r2SCAN on HSE06 geometries run on c-Si, complex formed by a H interstitial and an O interstitial, charge 0, spin 1/2, about Cs symmetry, nucleus: Si with 1 H at 1.56 Å, 1 O at 1.62 Å and 2 Si at 2.30 Å, 3.02 Å from the atom with the most spin (remark: this charge is never the stable one; probably depends on the cell's size; the isotropic part lacks core polarization) finished: A_iso(²⁹Si) = -94.3 MHz, ²⁹Si anisotropic hyperfine parameter b (with A∥ = a + 2b) = -12.2 MHz